MnCuP4 (space group P2/m) by HSE06 → electronic DOS in a window of about ±0.2 eV centered on the Fermi energy 0.272 states/eV per atom, Voigt–Reuss–Hill shear modulus 73.69 GPa, modulus of elasticity (Hill average) 190.3 GPa, VRH Poisson's ratio 0.291, vL (polycrystal) 7.089 km/s, polycrystalline transverse sound velocity 3.846 km/s
Cd5S2Se3 (space group R-3m) by BLYP (remark: doubtful: it includes the strain energy of another functional's geometry) → heat of formation -0.42 eV/atom
Sr2Mg3O5 (space group Immm), under uniaxial strain of +1.6% in the [001] direction, other dimensions fixed by PBEsol → minimum optical phonon frequency ω_min at the Γ point (imaginary modes negative) -99.07 cm-1, average electronic part of the relative permittivity 3.825, directionally averaged long-wavelength refractive index 1.956
Zr2TiAu (space group P4/mmm), biaxially strained by +0.8% in the (100) plane by HSE06 → electronic DOS in a window of about ±0.2 eV centered on the Fermi energy 0.624 states/eV per atom, energy relative to the unstrained structure 1.657 meV/atom, average in-plane stress (σxx + σyy)/2 (tensile > 0) 1.567 GPa